Computed values

crystal, symmetry, system, method, min. optical phonon freq. at Γ (imag. as negative) [cm⁻¹]
tetragonal KHI2, "I4/mcm, no. 140", "+3% biaxial strain in the (001) plane, other dimensions held", HSE06 hybrid DFT, 21.99